Simulation summary

1. TaSi2 in P6422, (10-11) surface, outer planes as cut: Si/Si/Si/Si at depths of 0.0/0.6/0.7/1.3 Å: RPBE//rev-vdW-DF2 (remark: not checked against measurements) surface energy σ (at mid-range chemical potentials) 1.87 J/m2
2. one Ag atom on free-standing monolayer 1T-SnS2 with one S vacancy in the upper face: r2SCAN+rVV10 (remark: not checked against measurements) E$_a$ for penetration of the sheet from above, from the landing site 1.35 eV, crossing barrier from the lower face to the upper face, with the landed adatom as initial state 1.32 eV
3. the reaction Ru(acac)2(CO)2(g) + 6 NH3(g) → Ru(s) + 6 HCN(g) + 6 CO(g) + 13 H2(g), acac: acetylacetonate: optB88-vdW//rev-vdW-DF2 (remark: this method missed its lab check, putting depositions too far uphill) reaction energy (electronic) 20.59 eV, ΔG$_{rxn}$ (200 °C, each gas at 1 bar) 5.31 eV, ΔG$_{rxn}$ (300 °C, each gas at 1 bar) 2.82 eV, ΔG$_{rxn}$ (400 °C, each gas at 1 bar) 0.32 eV
4. HfZrO$_4$ (HZO) in #7, oxygen-site carbon paired with oxygen-site nitrogen, atomically ordered alloy, global-minimum geometry for each charge state q: r²SCAN (remark: the supercell may bias an open shell's anisotropy; not checked against measurements) slope of the defect formation energy versus biaxial strain in the (001) plane (tensile positive) for charge state 0 -317 meV/%, ∂E$_{form}$/∂ε for [100] uniaxial loading with free lateral relaxation, tensile strain positive, charge 0 -122 meV/%
5. C at the Σ11 (113)[1-10] symmetric tilt grain boundary in fcc Rh, one solute atom per 0.84 nm²: r²SCAN (remark: only its sign was checked against measurements) Rice-Wang strengthening energy per solute atom (positive = strengthening, negative = embrittling), solute in its most stable site on either fracture surface -0.82 eV, solute-induced change in work of separation, with the solute at its most stable site on either fracture surface -0.16 J/m2
6. amorphous Si$_3$N$_4$ with 4.3×10¹⁴ cm⁻² NH$_2$ and 4.3×10¹⁴ cm⁻² NH, H2 adsorbed on a full inhibitor layer of butanoic acid (bound by nPrCOOH + NH2* → C4H7O2* + NH3; 4.3 per nm²), in-plane cell area 1.16 nm²: transition-state theory on r2SCAN+rVV10 (remark: this method missed its lab check on layers' densities and losses; one patch of a glass that a learned potential made; the slab has a lower form) log10 of the attempt frequency for molecular desorption in s⁻¹ at 250 °C 12.7, log10 k$_{des}$ (k$_{des}$ in s⁻¹) for desorption of the intact molecule at 150 °C 12.8, log10 k$_{des}$ (k$_{des}$ in s⁻¹) for desorption of the intact molecule at 250 °C 12.8, log10 k$_{des}$ (k$_{des}$ in s⁻¹) for desorption of the intact molecule at 350 °C 12.8, log10 k$_{des}$ (k$_{des}$ in s⁻¹) for desorption of the intact molecule at 450 °C 12.7
7. orthorhombic samarium aluminate: HSE06 on r2SCAN+rVV10 geometries (remark: 4f levels left out) computed VBM–CBM gap 5.98 eV
8. substitutional Cu on the Ru site in amorphous Ru$_{50}$Ti$_{50}$, mean across local environments, one per site: PBEsol on r2SCAN geometries (remark: the same calculation in r2SCAN missed its lab check; a learned potential made the glass; sites were chosen for an easy hop of the host's atom) activation energy offset from ruthenium self-diffusion by vacancy hopping (migration energy difference minus vacancy binding energy) -0.10 eV
9. C$_2$H$_4$(ads) → 2 CH$_2$(ads) on Ti$_5$Si$_3$(0001) with Si/Ti termination: optB88-vdW//rev-vdW-DF2 (remark: not checked against measurements; the program warned about an electronic state; its magnetic state may differ from rev-vdW-DF2's) ΔE$_{rxn}$ (species adsorbed separately) -0.42 eV
10. CoCl* -> Co* + Cl* on CoAl(110) terminated by both Al and Co: harmonic transition-state theory on r2SCAN+rVV10//rev-vdW-DF2 (remark: the same calculation in rev-vdW-DF2 missed its lab check on barriers; the energy of spin polarization is rev-vdW-DF2's; the program warned about an electronic state; the slab's lower magnetic state isn't used) lg(k$_{fwd}$/s⁻¹) at 200 °C 7.9, lg(k$_{fwd}$/s⁻¹) at 300 °C 8.6, lg(k$_{fwd}$/s⁻¹) at 400 °C 9.2, base-10 logarithm of the per-site reverse rate constant in s⁻¹ at 300 °C and unit coverages 8.8
11. HfN (hafnium nitride) in #225, γ-line for a rigid shift of 1/6[$\bar{1}$$\bar{1}$2] on the (111) plane: RPBE on r2SCAN geometries (remark: not checked against measurements) unstable SFE with out-of-plane relaxation only 1313 mJ/m², GSFE at full slip (normal relaxation only) 876 mJ/m²
12. elementary step CHC* + * → C2* + H* on Al$_3$Ta(110) with Al termination: rev-vdW-DF2 (remark: this method missed its lab check) activation energy from the adsorbed reactant 0.96 eV